DFT results

[r²SCAN] Y₄Cu₂AuSb₈ (space group I4̄2m, #121): 4d orbital population per Y atom (occupied states) = 2.2, occupied Y 4d band centre relative to EF = -2.74 eV, 3d orbital population per Cu atom (occupied states) = 9.8, occupied Cu 3d band centre relative to EF = -3.18 eV, 5d orbital population per Au atom (occupied states) = 9.6, occupied Au 5d band centre relative to EF = -5.33 eV
[r²SCAN] Sc₂FeRh₅B₂ (space group P4/mbm, #127): 2p orbital population per B atom (occupied states) = 2.5, occupied B 2p band centre relative to EF = -4.55 eV
[r2SCAN+rVV10] C11H7NO6 (space group P-1): 2p orbital population per N atom (occupied states) = 1.9, mean energy of the filled nitrogen 2p states measured from the valence band edge = -7.96 eV
[r²SCAN] Sr₂PdCuIn₄ (space group Amm2, #38): 4d orbital population per Pd atom (occupied states) = 9.4, occupied Pd 4d band centre relative to EF = -3.17 eV, 3d orbital population per Cu atom (occupied states) = 9.7, occupied Cu 3d band centre relative to EF = -3.15 eV, 5s orbital population per In atom (occupied states) = 1.3, occupied In 5s band centre relative to EF = -5.51 eV
[r²SCAN] Ba₅In₂Al₃Sn (space group P6̄m2, #187): 3p orbital population per Al atom (occupied states) = 2.5, occupied Al 3p band centre relative to EF = -2.38 eV, 5s orbital population per Sn atom (occupied states) = 1.7, occupied Sn 5s band centre relative to EF = -6.22 eV, 5p orbital population per Sn atom (occupied states) = 4.2, occupied Sn 5p band centre relative to EF = -0.84 eV
[r²SCAN] AgAuSn6 (space group R-3): 4d orbital population per Ag atom (occupied states) = 9.7, occupied Ag 4d band centre relative to EF = -5.33 eV, 5d orbital population per Au atom (occupied states) = 9.6, occupied Au 5d band centre relative to EF = -5.09 eV, 5s orbital population per Sn atom (occupied states) = 1.6, occupied Sn 5s band centre relative to EF = -6.82 eV
[r2SCAN+rVV10] C₁₂H₁₈Cl₃NO₂Si₂Ti (space group P1̄, #2): 2p orbital population per N atom (occupied states) = 4.3, mean energy of the filled nitrogen 2p states measured from the valence band edge = -3.36 eV, 1s orbital population per H atom (occupied states) = 0.7, mean energy of the filled hydrogen 1s states measured from the valence band edge = -5.24 eV, 3d orbital population per Ti atom (occupied states) = 2.2, mean energy of the filled titanium 3d states measured from the valence band edge = -3.21 eV
[r²SCAN] TlNdAg2S3 (space group Pnma): 6s orbital population per Tl atom (occupied states) = 1.9, mean energy of the filled thallium 6s states measured from the valence band edge = -4.61 eV, 6p orbital population per Tl atom (occupied states) = 1.0, 4d orbital population per Ag atom (occupied states) = 9.8, mean energy of the filled silver 4d states measured from the valence band edge = -3.55 eV, 5d orbital population per Nd atom (occupied states) = 1.8
[r2SCAN+U] CsPu₃O₉ (space group P1̄, #2): 2p orbital population per O atom (occupied states) = 4.4, mean energy of the filled oxygen 2p states measured from the valence band edge = -3.02 eV
[r2SCAN+rVV10] Tl2In3At5 (space group C2/m): 5p orbital population per In atom (occupied states) = 1.1, mean energy of the filled indium 5p states measured from the valence band edge = -3.59 eV, 6p orbital population per At atom (occupied states) = 5.1, mean energy of the filled astatine 6p states measured from the valence band edge = -2.49 eV
[r2SCAN+rVV10] RbIBr₄ (space group C2/c, #15): 4p orbital population per Rb atom (occupied states) = 6.0, mean energy of the filled rubidium 4p states measured from the valence band edge = -9.50 eV, 5p orbital population per I atom (occupied states) = 4.2, 4p orbital population per Br atom (occupied states) = 5.4, mean energy of the filled bromine 4p states measured from the valence band edge = -1.47 eV
[r2SCAN+rVV10] C19H14N2O2 (space group P-1): 2p orbital population per C atom (occupied states) = 2.7, mean energy of the filled carbon 2p states measured from the valence band edge = -5.16 eV, 1s orbital population per H atom (occupied states) = 0.7, mean energy of the filled hydrogen 1s states measured from the valence band edge = -5.89 eV, 2p orbital population per O atom (occupied states) = 4.6, mean energy of the filled oxygen 2p states measured from the valence band edge = -3.58 eV
[r²SCAN] ScPtB₄ (space group Pbam, #55): 3d orbital population per Sc atom (occupied states) = 1.8, occupied Sc 3d band centre relative to EF = -3.64 eV, 5d orbital population per Pt atom (occupied states) = 8.5, occupied Pt 5d band centre relative to EF = -5.35 eV, 2p orbital population per B atom (occupied states) = 2.6, occupied B 2p band centre relative to EF = -5.44 eV
[r²SCAN] TaNbRhAu (space group P4mm, #99): 5d orbital population per Au atom (occupied states) = 9.5, occupied Au 5d band centre relative to EF = -5.53 eV
[r2SCAN+rVV10] La8CN3 (space group C2/m): 5d orbital population per La atom (occupied states) = 1.9, occupied La 5d band centre relative to EF = -1.82 eV, 4f orbital population per La atom (occupied states) = 0.2, occupied La 4f band centre relative to EF = -1.98 eV, 2p orbital population per C atom (occupied states) = 2.9, occupied C 2p band centre relative to EF = -2.13 eV
[r²SCAN] Mg4Ta3NbN8 (space group R-3m): 5d orbital population per Ta atom (occupied states) = 3.0, occupied Ta 5d band centre relative to EF = -5.04 eV, 4d orbital population per Nb atom (occupied states) = 3.3, occupied Nb 4d band centre relative to EF = -4.46 eV, 2p orbital population per N atom (occupied states) = 4.5, occupied N 2p band centre relative to EF = -5.01 eV
[r2SCAN+U] CeV₂O₅ (space group Cmcm, #63): 2p orbital population per O atom (occupied states) = 4.9, mean energy of the filled oxygen 2p states measured from the valence band edge = -4.72 eV
[r2SCAN+U] CePuI4 (space group Imma): 5d orbital population per Ce atom (occupied states) = 1.8, 4f orbital population per Ce atom (occupied states) = 1.3, occupied Ce 4f band centre relative to EF = -1.23 eV, 6d orbital population per Pu atom (occupied states) = 1.6, 5f orbital population per Pu atom (occupied states) = 5.9, occupied Pu 5f band centre relative to EF = -0.98 eV
[r²SCAN] Ca₅C₄S (space group Cm, #8): 2p orbital population per C atom (occupied states) = 3.4, 3p orbital population per S atom (occupied states) = 5.4, occupied S 3p band centre relative to EF = -3.97 eV
[r2SCAN+rVV10] KLi₂AsBr₆ (space group R3̄, #148): 3p orbital population per K atom (occupied states) = 6.0, mean energy of the filled potassium 3p states measured from the valence band edge = -12.41 eV, 4s orbital population per As atom (occupied states) = 2.0, mean energy of the filled arsenic 4s states measured from the valence band edge = -9.19 eV, 4p orbital population per As atom (occupied states) = 2.4, 4p orbital population per Br atom (occupied states) = 5.5
[r²SCAN] Y2O2(SeO4) (space group I41/acd): 4d orbital population per Y atom (occupied states) = 1.2, mean energy of the filled yttrium 4d states measured from the valence band edge = -2.29 eV, 4p orbital population per Se atom (occupied states) = 1.4, mean energy of the filled selenium 4p states measured from the valence band edge = -6.53 eV, 2p orbital population per O atom (occupied states) = 4.9, mean energy of the filled oxygen 2p states measured from the valence band edge = -2.52 eV
[r²SCAN] CeMnH₅ (space group Cmcm, #63): 5d orbital population per Ce atom (occupied states) = 2.1, occupied Ce 5d band centre relative to EF = -4.16 eV, 4f orbital population per Ce atom (occupied states) = 1.1, occupied Ce 4f band centre relative to EF = -0.68 eV, 3d orbital population per Mn atom (occupied states) = 5.9, occupied Mn 3d band centre relative to EF = -1.80 eV
[r²SCAN] FeCo₃ (space group P2₁/m, #11): 3d orbital population per Fe atom (occupied states) = 6.7, occupied Fe 3d band centre relative to EF = -3.14 eV, 3d orbital population per Co atom (occupied states) = 7.7, occupied Co 3d band centre relative to EF = -3.22 eV
[r²SCAN] Zr₂Cr₃Ir (space group Cmcm, #63): 4d orbital population per Zr atom (occupied states) = 3.0, occupied Zr 4d band centre relative to EF = -2.08 eV, 3d orbital population per Cr atom (occupied states) = 5.0, occupied Cr 3d band centre relative to EF = -2.00 eV, 5d orbital population per Ir atom (occupied states) = 7.9, occupied Ir 5d band centre relative to EF = -3.43 eV